First-principles data

C₆O₂F₄ [#14]
functional: r2SCAN+rVV10
total magnetic moment per atom: 0.00 μ_B/atom